Calculated properties

orthorhombic Ca$_4$CuAg$_3$Co$_2$O$_4$S$_4$ (C222) by PBEsol -> mean separation ⟨d⟩ between silver and its 8 closest neighbors 2.668 Å
monoclinic Sc$_8$Pd$_4$AgHgIn$_2$ (P2/m) by PBEsol -> mean separation ⟨d⟩ between silver and its 8 closest neighbors 2.872 Å, mean separation ⟨d⟩ between mercury and its 8 closest neighbors 2.910 Å